DFT results

When Bi2Sb2Te3Se3 (No. 160) is calculated with HSE, the calculated least direct gap is 0.56 eV.